Simulation summary

With LAK on r2SCAN geometries, we obtain for a Ga atom (bonded to 4 O; 2.52 Å from the defect) at interstitial H (charge +1; as a hydroxyl; nearest metals Ga at 2.3 Å, Ga at 2.3 Å, Ga at 2.5 Å, Ga at 2.5 Å and Ga at 3.1 Å) in amorphous Ga$_{2}$O$_{3}$ (remark: such values missed their lab check; a learned potential made the glass) a ⁷¹Ga quadrupole coupling C_Q (eQV_zz/h) of 6.7 MHz.
With LAK on r2SCAN geometries, we obtain for a Ga atom (neighbours O at 1.80, 1.84, 1.87 and 1.94 Å; nearest metal Ga at 2.80 Å; 3.7 Å from the defect) at interstitial H (charge +1; as a hydroxyl; nearest metals Ga at 2.5 Å, In at 2.7 Å, In at 2.8 Å, Ga at 3.1 Å and In at 3.1 Å) in amorphous In-Ga-O with In:Ga = 2:1 (remark: such values missed their lab check; a learned potential made the glass; includes a lasting rearrangement of the glass) a ⁷¹Ga quadrupole coupling C_Q (eQV_zz/h) of 17.9 MHz and a quadrupolar asymmetry of 0.75.
Calculations on a Ga atom (bonded to 5 O at 1.90 to 1.99 Å) in amorphous In-Ga-O with In:Ga = 1:2 (defect-free, quenched sample 6) with r2SCAN with semicore states (remark: such values missed their lab check; a learned potential made the glass) yield a ⁷¹Ga quadrupole coupling C_Q (eQV_zz/h) of 20.6 MHz.
With LAK on r2SCAN geometries, we obtain for a Ga atom (bonded to 4 O; 2.33 Å from the defect) at interstitial H (charge -1; as a hydroxyl; nearest metals Ga at 2.2 Å, Ga at 2.3 Å, Ga at 2.3 Å, Ga at 2.6 Å and Ga at 2.7 Å) in amorphous In-Ga oxide (In:Ga = 1:5) (remark: such values missed their lab check; a learned potential made the glass; metals trap two of the electrons, and in HSE06 such forms are almost never as stable as charge +1; includes a lasting rearrangement of the glass) a ⁷¹Ga quadrupole coupling C_Q (eQV_zz/h) of -18.6 MHz.
Calculations on a Ga atom (bonded to 4 O at 1.86 to 1.92 Å) in amorphous Ga-Zn-O with Ga:Zn = 1:1 (defect-free, quenched sample 6) with r2SCAN with semicore states (remark: such values missed their lab check; a learned potential made the glass) yield a ⁷¹Ga quadrupole coupling C_Q (eQV_zz/h) of -17.5 MHz.
Calculations on a Ga atom (bonded to 4 O at 1.82 to 1.88 Å) (the highest in coupling of 3 such) in a-In–Ga–Zn–O with cation ratio In:Ga:Zn = 1:4:1 (defect-free, quenched sample 6) with r2SCAN with semicore states (remark: such values missed their lab check; a learned potential made the glass) yield a ⁷¹Ga quadrupole coupling C_Q (eQV_zz/h) of 33.9 MHz.
Calculations on a Ga atom (bonded to 4 O; 3.10 Å from the defect) at an O vacancy (charge +2; the missing O was bonded to 2 Ga and 1 Zn; nearest metals Ga at 2.5 Å, Zn at 2.7 Å, Ga at 2.7 Å, Ga at 2.9 Å and Ga at 3.1 Å) in a-In–Ga–Zn–O with cation ratio In:Ga:Zn = 1:2:1 with LAK on r2SCAN geometries (remark: such values missed their lab check; a learned potential made the glass) yield a ⁷¹Ga quadrupole coupling C_Q (eQV_zz/h) of 10.2 MHz.
With HSE06 on r2SCAN geometries, we obtain for a Ga atom (bonded to 4 O; 3.76 Å from the defect) at interstitial H (charge +1; as a hydroxyl; nearest metals Ga at 2.4 Å, Ga at 2.4 Å, In at 2.8 Å, In at 2.9 Å and Ga at 3.0 Å) in amorphous In-Ga-O with In:Ga = 1:1 (remark: such values missed their lab check; a learned potential made the glass; includes a lasting rearrangement of the glass) a ⁷¹Ga quadrupole coupling C_Q (eQV_zz/h) of 18.4 MHz.
Calculations on a Ga atom (bonded to 4 O at 1.82 to 1.85 Å) in a-In–Ga–Zn–O with cation ratio In:Ga:Zn = 1:1:2 (defect-free, quenched sample 8) with LAK on r2SCAN geometries (remark: such values missed their lab check; a learned potential made the glass) yield a ⁷¹Ga quadrupole coupling C_Q (eQV_zz/h) of -8.7 MHz.
Calculations on a Ga atom (bonded to 5 O; 3.71 Å from the defect) at interstitial H (charge -1; as H on metal; nearest metals In at 1.8 Å, Ga at 1.9 Å, Ga at 2.3 Å, In at 2.6 Å and Ga at 3.7 Å) in a-In–Ga–Zn–O with cation ratio In:Ga:Zn = 3:2:1 with HSE06 on r2SCAN geometries (remark: such values missed their lab check; a learned potential made the glass; usually not the lowest form at this charge; includes a lasting rearrangement of the glass) yield a ⁷¹Ga quadrupole coupling C_Q (eQV_zz/h) of 19.6 MHz.
With r2SCAN with semicore states, we obtain for a Ga atom (bonded to 4 O at 1.83 to 1.88 Å) (the higher in coupling of 2 such) in a-In–Ga–Zn–O with cation ratio In:Ga:Zn = 2:3:1 (defect-free, quenched sample 8) (remark: such values missed their lab check; a learned potential made the glass) a ⁷¹Ga quadrupole coupling C_Q (eQV_zz/h) of 22.4 MHz.
With DFT-r2SCAN, we obtain for a Ga atom (bonded to 4 O; 3.30 Å from the defect) at an O vacancy with one H 3.4 Å away (charge +1; as H on metal; the missing O was bonded to 2 Ga and 1 Zn; the metals nearest to the vacant site are Ga at 1.7 Å, Ga at 2.0 Å, Zn at 2.1 Å, Ga at 3.3 Å and Zn at 3.4 Å) in amorphous Ga-Zn-O with Ga:Zn = 2:1 (remark: such values missed their lab check; a learned potential made the glass; the sign means little, as η is near 1) a ⁷¹Ga quadrupole coupling C_Q (eQV_zz/h) of 16.5 MHz and a quadrupolar asymmetry of 0.98.
With DFT-r2SCAN, we obtain for a Ga atom (bonded to 4 O; 3.36 Å from the defect) at an O vacancy holding one H (charge -1; as H on metal; the missing O was bonded to 2 Ga and 1 Zn; nearest metals Ga at 1.5 Å, Ga at 1.6 Å, Zn at 2.0 Å, Ga at 3.5 Å and Zn at 3.5 Å) in a-In–Ga–Zn–O with cation ratio In:Ga:Zn = 1:3:2 (remark: such values missed their lab check; a learned potential made the glass; metals trap two of the electrons, and in HSE06 such forms are almost never as stable as charge +1) a ⁷¹Ga quadrupole coupling C_Q (eQV_zz/h) of -20.8 MHz and a quadrupolar asymmetry of 0.38.
Calculations on a Ga atom (bonded to 5 O; to 4 O without the defect; 3.92 Å from the defect) at interstitial H (charge -1; as H on metal; nearest metals Zn at 1.6 Å, In at 1.9 Å, Zn at 2.5 Å, Ga at 3.5 Å and Ga at 3.5 Å) in amorphous InGaZnO$_{4}$ with LAK on r2SCAN geometries (remark: such values missed their lab check; a learned potential made the glass; usually not the lowest form at this charge) yield a ⁷¹Ga quadrupole coupling C_Q (eQV_zz/h) of -23.9 MHz.
With HSE06 on r2SCAN geometries, we obtain for a Ga atom (bonded to 5 O; 3.86 Å from the defect) at interstitial H (charge -1; as H on metal; nearest metals Ga at 1.6 Å, Zn at 2.0 Å, Ga at 3.1 Å, Zn at 3.1 Å and Zn at 3.2 Å) in amorphous Ga-Zn oxide (Ga:Zn = 5:1) (remark: such values missed their lab check; a learned potential made the glass; usually not the lowest form at this charge; includes a lasting rearrangement of the glass) a ⁷¹Ga quadrupole coupling C_Q (eQV_zz/h) of 12.4 MHz.
Calculations on a Ga atom (bonded to 6 O at 1.88 to 2.22 Å) in amorphous In-Ga-Zn oxide (In:Ga:Zn = 5:1:3) (defect-free, quenched sample 6) with LAK on r2SCAN geometries (remark: such values missed their lab check; a learned potential made the glass) yield a ⁷¹Ga quadrupole coupling C_Q (eQV_zz/h) of 20.7 MHz.